DFT results

compound & symmetry & theory & E$_g$^dir (QSGW) [eV] \\
\hline
Ba2BiAlO6 & Fm-3m & QSGW & 2.72 \\